First-principles data

DFT-r2SCAN run on La3Ni2Si3 (space group Cmcm), (010) surface, 10.9 Å thin film finished: density of states within about 0.2 eV of the Fermi level = 0.588 states/eV per atom
HISS run on Sc2Cr2CSi2 (space group C2/m), (010) surface, 8.6 Å thin film finished: density of states within about 0.2 eV of the Fermi level = 0.260 states/eV per atom